{"formula": "MgSnF6 (magnesium hexafluorostannate)", "sg": "R-3", "xc": "DD-PBE0", "calculated bandgap [eV]": 11.59}
{"formula": "In3Se2", "sg": "R-3m", "xc": "RPA@r2SCAN", "ΔE_f [eV per atom]": -0.45}
{"formula": "KMg4Bi3", "sg": "P4/mmm", "xc": "r2SCAN+D3(BJ)", "ΔE_f [eV per atom]": -0.43}
{"formula": "FePd3", "sg": "Pmmn", "case": "ferromagnetic alignment", "xc": "DFT (LDA)", "largest on-site spin moment [μB]": 3.225, "experimental value": "FePd3 (Cu3Au type, Pm-3m): ordered moment 3.1 μB (for Fe, atomically ordered, neutron diffraction)"}